First-principles data

Compound	Space group	Theory	Remark	Bulk-to-shear modulus ratio	Longitudinal speed of sound [km s⁻¹]	Transverse acoustic velocity [km s⁻¹]	Debye-averaged speed of sound [km s⁻¹]	Characteristic Debye temperature Θ [K]	Minimum phonon thermal conductivity [W m⁻¹ K⁻¹]	lab value
double hexagonal close-packed Ce	-	r2SCAN	metallic, and in good metals electrons carry most of the heat	1.31	2.87	1.77	1.95	196	0.41	Ce (Fm-3m): longitudinal speed of sound = 2.3 km/s (298 K), transverse speed of sound = 1.415 km/s (293 K); Ce (phase not stated): Debye temperature = 179 K (calorimetric, limit T to 0 K)
C14H13AgF6N5P	P-1	r2SCAN+rVV10	-	3.71	3.40	1.51	1.71	234	0.76	-